Calculated properties

HSE06 predicts that a P–N defect pair (P_{Si}–N_{O}) in quartz (O2Si) (No. 154) (charge +1, spin 1/2, about C1 symmetry, nucleus: Si with 3 O at 1.60 Å and 1 N at 1.75 Å, 1.75 Å from the atom with the most spin) (remark: the isotropic part lacks core polarization) has an isotropic HFCC of ²⁹Si of 32.8 MHz and an axial spin-dipolar term b of the ²⁹Si A-tensor (A∥ = a_iso + 2b) of -0.16 MHz. HSE06-D3(BJ) on r2SCAN+rVV10 geometries gives a bilayer of WSSe (S-W-Se from the bottom) on WSe2 midway between AbA BcB and AbA CaC stacking (stacking sequence read from the bottom up, capital letters denote anions, lattice-matched by strain) (remark: not checked against measurements; sensitive to the layer spacing, which this method didn't relax) a stacking energy relative to AbA BcB of 34.38 meV per unit cell. HSE06 on r2SCAN+rVV10 geometries gives wurtzite-structure AlN with 8.33% of its cation sites occupied by Gd (film orientation (0001), biaxial strain +1%, one Al44Gd4N48 SQS, switching path: uniform, via layered hexagonal) (remark: not checked against measurements) a polarization reversal barrier of 351.1 meV per formula unit. rev-vdW-DF2 gives the band of the antisymmetric N-H stretch of weakly hydrogen-bonded NH2 bonded to Al (4 modes per cell) at the reacting site before the step N-H* + Hf(NMe2)4 → N-Hf(NMe2)3* + HNMe2 on AlN(10-10) with 1 ML NH2 atop surface Al and 1 ML H atop surface N (one per site) (0.9 nm² surface cell) an ω_harm (intensity-weighted mean) of 3444 cm⁻¹. PBE0-D3(BJ)/SMD//B3LYP-D4 predicts that the cleavage of the Si–O bond by aqueous HF2⁻ in the Si(OH)F2-OSiH3 cluster model of SiO2 (no further explicit waters, etchant at 1 mol/L, associative path) (remark: this method missed its lab check; the change with temperature is unreliable; with so few waters the separated reactants lie too high, so the etchant seems too reactive) has a base-10 logarithm of the per-bond Eyring rate in s⁻¹ at 80 °C and an etchant concentration of 1 mol L⁻¹ of 6.2. LC-ωPBE-D3(BJ)/SMD//B3LYP-D4 predicts that the acidic hydrolysis of the Si-Si bond of Si(OH)3-SiH3 (Si cluster model) by H3O⁺(aq) (3 additional explicit H₂O, etchant at 1 mol L⁻¹, associative reaction path) (remark: this method missed its lab check; probably too high, as the hydronium must stay beside the bond) has a relative Gibbs energy of the pre-reactive complex (25 °C, separated reactants as zero) of 30.2 kJ/mol, a first transition-state free energy with respect to infinitely separated reactants (silicon–oxygen bond formation and hydrogen transfer, 25 °C) of 85.7 kJ/mol, a ΔG(INT) vs. separated reactants (adduct, 25 °C) of 81.3 kJ/mol, a Gibbs free energy of TS2 (Si–Si cleavage with 3 H transfers) relative to the separated reactants at 25 °C of 156.0 kJ/mol and a product-complex free energy at 25 °C, referenced to the free reactants of -58.0 kJ/mol. rev-vdW-DF2//r2SCAN+rVV10 predicts that the etch step (*Ge)GeCl3 → *GeCl + GeCl2(g) (GeCl2 leaving; once the site has reacted with 2 Cl2) on Si0.5Ge0.5(100)-(2×1) with one Cl per dimer atom (initial bond lengths of one Ge at the site: Ge–Cl 2.17, 2.17 and 2.18 Å, Ge–Ge 2.57 Å, 1.22 nm² surface cell) (remark: r2SCAN+rVV10 missed its lab check on barriers; a lower path may exist; includes the strain of a crowded layer; one random arrangement of the alloy) has an activation barrier of 0.28 eV, a reverse reaction barrier with the products still adsorbed of 0.76 eV and an overall energy barrier, desorption included (largest energy rise from any state to any later state) of 0.45 eV. LAK + Boltzmann transport with a constant mean free path predicts that NbSiAs (P4/nmm) (r2SCAN structure) (remark: not checked against measurements) has a three-axis-averaged transverse orbital Δρ/ρ(0) at Bℓ = 100 T nm (ℓ the mean free path) of 5.7 %, a three-axis-averaged transverse orbital Δρ/ρ(0) at Bℓ = 1000 T nm (ℓ the mean free path) of 150 %, a longitudinal orbital MR ratio [ρ(B) − ρ(0)]/ρ(0) at Bℓ = 100 T nm, three-axis mean of 2.4 % and a longitudinal orbital MR ratio [ρ(B) − ρ(0)]/ρ(0) at Bℓ = 1000 T nm, three-axis mean of 27 %. PBEsol ΔSCF on r2SCAN+rVV10 geometries predicts that a C atom (bonded to H, N and 2 C; one of 2 alike) of intact adsorbed SiH3(NiPr2) on bare NiAl(110) (coverage 1.08 per nm²) (remark: its lab check passed, but had no case like this; partly dissociated, with a bond stretched by over 18%; the hole is probably overscreened in this small cell) has a C 1s core-electron binding energy (CEBE) from EF on a scale anchored to one measured line of 285.75 eV. r2SCAN+rVV10 predicts that pyrrole adsorbed on clean Mo(110) surface (surface cell area 1.12 nm²) has a d_min(C_molecule–Mo_surface) of 2.20 Å, a d_min(N_molecule–Mo_surface) of 2.20 Å, a largest relative increase in intramolecular C–C bond length on adsorption of 8 % and a net Bader charge on the adsorbed molecule of -1.02 e. PBE0-D3(BJ)//ωB97X-D3(BJ) gives the polar dissociation of an isolated Pd(PF3)2 molecule to Pd(PF3)⁺ and PF3⁻ by electron impact (remark: not checked against measurements) a minimum energy thermochemically required for the reaction at 0 K of 9.97 eV. r2SCAN+rVV10//rev-vdW-DF2 gives the splitting of the PtI adsorbate into platinum and iodine adatoms on the silicon-terminated (011) face of PtSi (unit-cell edges b < a < c) (remark: this method puts whole depositions too far uphill) a reaction energy with each species adsorbed separately of 0.14 eV. RPBE on rescaled r2SCAN geometries predicts that an isolated 0.9 nm thick (110) slab of cubic W (No. 229) (4 monolayers, 300 K, transport along [1-1-1]) (remark: not checked against measurements) has a ballistic conductance divided by width (Gb/W) of 15.1 G₀/nm, a conductance per unit cross-section in the ballistic limit of 1.29 ×10¹⁵ S/m², a specific ballistic conductance (G/A) divided by its bulk value of 1.50 and a conductivity normalised by its bulk value at the same constant τ of 1.19. ωB97M-V/SMD//B3LYP-D4 with no outer waters gives Mn(NH3)2(H2O)4²⁺ (aq) (octahedral, S = 5/2) a Mn partial atomic charge (IAO) of 1.45 e, a mean IAO charge per ammine ligand of 0.12 e, a mean IAO partial charge on the H₂O ligands of 0.08 e, an IAO charge on the most positive H of 0.432 e and a spin density condensed to the manganese atom of 4.81. rev-vdW-DF2 gives Hf3P2 (Pnma) (remark: not checked against measurements) a formation enthalpy (from solid Hf and black phosphorus) of -1.2 eV/atom. PBE0-D3(BJ)/SMD//B3LYP-D4 with no outer waters gives the aqueous conversion of [Zn(C4H4O6)(OH)(H2O)3]⁻ (distorted trigonal bipyramidal, singlet, ligand bound by 1 carboxyl O, protonated at alcohol O ×2) to [Zn(C4H4O6)(OH)(H2O)]⁻ (trigonal bipyramidal, singlet, ligand bound by 1 alcohol OH and 2 carboxyl O, protonated at alcohol O and coordinated alcohol O) (balanced by liquid water; ligand, in any protonation state: L-tartrate) (remark: not checked against measurements) a standard Gibbs free energy change at 25 °C of -18.0 kJ/mol. ωB97M-V//ωB97X-D3(BJ) gives gaseous IrOF4⁺ (singlet, cation of: tetrafluorooxoiridium) an electronic energy of the triplet state with respect to the singlet state of 0.57 eV. RPBE//rev-vdW-DF2 predicts that CH3CO* dissociation to CH3C* + O* at the (0001) surface of ruthenium (remark: not checked against measurements) has a reaction energy with each species adsorbed separately of -0.98 eV. transition-state theory on rev-vdW-DF2//r2SCAN+rVV10 (no better than guessing on published processes) predicts that the initial uptake of TiCl4 with no inhibitor on (100) face of Cu2O with 5.6 bridging OH groups per square nanometer, as a model of natively oxidized copper, against amorphous TiO2 with 4.1 OH groups per square nanometer (p_precursor = 10 Pa) (remark: this method missed its lab check on sticking probabilities; first steps on ideal surfaces, not a film's selectivity; one patch of a glass that a learned potential made; this approach missed its lab check on selectivity; uptake on TiO2 may be too high) has a log₁₀ of the uptake selectivity ratio, oxidized Cu over TiO2, at 150 °C of -0.1 and a log₁₀ of the uptake selectivity ratio, oxidized Cu over TiO2, at 250 °C of -0.6. HSE06 predicts that a stack of amorphous Ta2O5 between TiN(001) electrodes (remark: one small model of the interface) has a net electron gain of the electrode per interface area, Bader partitioning of -1.51 per nm². PBEsol at r2SCAN's lattice predicts that a H–C defect pair (H_{i}–C_{i}) in diamond cubic Si (No. 227) (charge -1, C1 symmetry, local vibrational mode: the 3rd highest of 6, a bend or wag of H across its bond to C) has a vibrational wavenumber in the harmonic approximation using a cell with 64 sites and a single k point of 886 cm⁻¹. optB88-vdW//rev-vdW-DF2 gives CH2CCCHCHCHCO* dissociation into CH2CCCHCHCH* and CO* on Rh(211) (remark: not checked against measurements) a reaction energy with each species adsorbed separately of -0.71 eV. transition-state theory on r2SCAN+rVV10 predicts that one Kr atom in fluorinated silicate glass (SiOF) containing 7 at.% F (Si36F8O68 cell) (at the bottleneck of one cell, in a ring of 11 Si and 11 O atoms, centered 1.65 Å from the nearest atom of the unperturbed glass, shortest contact Kr–F 2.71 Å) (remark: not checked against measurements; the glass is a bond-switching model; uncertain by an order of magnitude or more; a real film may be far more permeable) has a log₁₀ gas permeability in mol·m/(m²·s·Pa), that cell, dilute limit, 200 °C of -28.8, a log₁₀ gas permeability in mol·m/(m²·s·Pa), that cell, dilute limit, 400 °C of -24.5 and a log₁₀ gas permeability in mol·m/(m²·s·Pa), that cell, dilute limit, 900 °C of -20.1. rev-vdW-DF2 predicts that Al(CH3)3/RuAl(100) (Al termination, CH3 precoverage 6.5 nm⁻²) (supercell area of 1.07 nm²) (remark: this method missed its lab check on clean surfaces) has an adsorption energy ΔE_ads (exothermic negative) of -0.49 eV. ωB97M-V/SMD//B3LYP-D4 with no outer waters predicts that the aqueous equilibrium [SbCl5(H2O)] + Cl⁻ ⇌ [SbCl6]⁻ + H2O (remark: this method missed its lab check; the method's mean absolute error on like measurements is 8.1 log units) has a binding constant expressed as log10 K at 25 °C of 14.4 and a standard reaction free energy ΔG° at 25 °C of -82.3 kJ/mol. HSE06 on r2SCAN geometries gives an extra Mo atom in amorphous Zn2SiO4 (mean over cells' lowest sites) (remark: not checked against measurements; a learned potential made the glass) a trap level Et − Ev (+4/+3) of 1.45 eV. PBE0-D3(BJ)//ωB97X-D3(BJ) predicts that the gas-phase dissociative ionization e⁻ + Ti(NMe2)(OH)3 → Ti(OH)3⁺ + NMe2 + 2 e⁻ (remark: not checked against measurements) has a minimum energy thermochemically required for the reaction at 0 K of 10.26 eV. B2GP-PLYP-D3(BJ)//ωB97X-D3(BJ) predicts that gaseous Re(OH)2⁻ (quintet, anion of: dihydroxorhenium) has a quintet-to-triplet electronic energy change of 0.34 eV. r2SCAN+rVV10 predicts that the reaction Si-CH3 + HBr → Si-Br + CH4 of one molecule with one Si-CH3 bond in hydrogenated amorphous silicon carbonitride (SiCN:H) with 39% H (modelled as Si36N22C28H54) (at one 1.87 Å bond picked for a low product, with the attacked Si bonded to 2 N and 2 C, and the leaving C to 3 H and 1 Si at angles of 110°, 111° and 113° to the bond) (remark: this method missed its lab check on reaction energies; the glass is a bond-switching model) has a reaction energy ΔE (from the isolated molecule and bare glass, byproduct released as gas, negative if favorable) of -1.37 eV. RPBE//rev-vdW-DF2 predicts that the reaction Mo(NH2)I3* + H* → Mo(NH2)I2* + HI* on Mo/N-terminated β-Mo2N(001) (remark: this method puts whole depositions too far uphill; the program warned about an electronic state; close to its periodic image, so may depend on the cell's size) has a reaction energy with each species adsorbed separately of 1.65 eV. LDA predicts that Y–Ti co-doped polar o-phase Hf0.5Zr0.5O2 (Pca2_1) with Y on 12.5% and Ti on 6.25% of cation sites, compensated by vacancies on 3.12% of O sites (relaxed lattice parameters and positions (zero stress), one Hf13Zr13Y4Ti2O62 SQS, no configurational averaging) (remark: not checked against measurements; the polar phase is strongly distorted) has a tr(ε∞)/3 of 5.26. PBEsol on HSE06 geometries predicts that a native O interstitial (O_{i}) in monoclinic O2Zr (charge +1, spin 1/2, about C1 symmetry, nucleus: O with 3 Zr at 2.07 to 2.15 Å and 1 O at 2.24 Å, 2.24 Å from the atom with the most spin) (remark: this charge is never the stable one) has an isotropic ¹⁷O hyperfine constant A_iso of -19.0 MHz, an anisotropic ¹⁷O hyperfine coupling constant b (A∥ = a + 2b) of -28.5 MHz, a ¹⁷O quadrupole coupling constant of -1.99 MHz and an atomic spin population (Voronoi partitioning) of 0.180 electrons.